Computed values

DFT-LDA predicts that AsCu3SSe3 (R3m, No. 160) has a volume per atom of 20 A^3/atom.
r²SCAN+D3(BJ) predicts that GaCl2I (C2/m) (remark: without LO-TO splitting) has a top zone-centre optical mode of 415 cm^-1.
r²SCAN gives Ge3PbSi2 (Imm2, No. 44) a volume per atom of 24 A^3/atom.
HSE predicts that AlB4Mo (P6/mmm, No. 191) has a bulk modulus B_0 of 248 GPa.
GGA-PBEsol gives Nb2SbTi (P4_2/mmc, No. 131) a DOS within ~0.2 eV of E_F of 1.278 states/eV per atom.
GGA-PBEsol predicts that AgCoGa2Ni4 (I4/mmm, No. 139) has a calculated E_gap of 0.0 eV.
SCAN+rVV10 predicts that Au3FrS2 (P-3m1, No. 164) has an enthalpy of formation of -0.6 eV/atom.
HSE03 predicts that AgAl5Cu4 (P4/mmm, No. 123) has a DOS within ~0.2 eV of E_F of 0.264 states/eV per atom.
DFT-LDA gives As3Ga4N (Amm2, No. 38) (on the lattice of Al4NAs3) a DOS within ~0.2 eV of E_F of 0.131 states/eV per atom.
HISS gives Cu3Au-type Ir3Ta (at 6 GPa) a min. optical phonon freq. at Γ (imag. as negative) of 140.5 cm^-1.
r²SCAN gives CrB-type ScSi (Cmcm) (at 7.5 GPa) a DOS within ~0.2 eV of E_F of 0.461 states/eV per atom and a mean Fermi speed of 4.774 10⁵ m/s.
r²SCAN gives CdMg2Te4Zn (Pm, No. 6) (+2.4% biaxial strain in the (001) plane) a calculated E_gap of 1.8 eV.